Computed values

r²SCAN-L run on cubic Ga1 Nb1 Pt1 (space group F-43m) finished: average volume per atom = 18.4 Å^3/atom
PBEsol run on tetragonal Al4 Ga2 P3 Sb3 (space group P-4m2) finished: average volume per atom = 24.3 Å^3/atom
r²SCAN+SOC run on AuCuGa2TeSe3 (space group Cm) finished: average volume per atom = 24.4 Å^3/atom
PBEsol run on tetragonal Cu1 Ge1 P2 (space group I-42d), under biaxial strain of +2% in the (001) plane finished: average volume per atom = 18.6 Å^3/atom
r2SCAN run on YIn2GaO6 (space group P-6m2) finished: average volume per atom = 13.1 Å^3/atom
MACE-MPA-0 (machine-learned potential) run on rhombohedral Cu1 Ni3 (space group R-3m) finished: average volume per atom = 11.2 Å^3/atom
PBEsol run on tetragonal Ge1 Se5 Sn4 (space group I4) finished: average volume per atom = 25.6 Å^3/atom
HSE06 run on cubic Au2 Ca1 La1 (space group Fm-3m) finished: average volume per atom = 25.6 Å^3/atom